First-principles data

Within r²SCAN, tetragonal niobium oxide (Nb4O5) (space group P4_2/nmc) is found to have a DOS within ~0.4 eV of E_F of 0.295 states/eV per atom.
Within DD-RSH-CAM, tetragonal C4H8I4Sn (space group P-42_1c) is found to have a calculated VBM–CBM gap of 5.5 eV.